| Compound | Symmetry | System | Functional | Remark | Result |
|---|---|---|---|---|---|
| monoclinic ordered W₀.₅Mo₀.₅STe | #6 | two-dimensional crystal, 1-layer-thick film | LDA | doubtful: it includes the strain energy of another functional's geometry | formation energy per atom -0.5 eV per atom |
| 3C-CSi | #216 | In incorporated on the Si sublattice, site fraction 1/27 | PBEsol | - | cell length a 4.383 Å; mean dopant–neighbour distance over the 4 closest atoms 2.119 Å; per-atom volume change ΔV/V0 1.800 % |
| monoclinic AlO₆Sr₂Ta | #12 | Pb incorporated on the Al sublattice, site fraction 1/4 | PBE | doubtful | total spin magnetic moment of the cell 0.110 μB; largest local spin magnetic moment μ_spin 0.068 μB |
| monoclinic PtSe₈Sn₂Zr | #10 | - | PET-MAD-S 1.6+D3(BJ) (machine-learned potential) | - | lowest zone-centre optic mode frequency (negative when imaginary) -58.79 cm⁻¹ |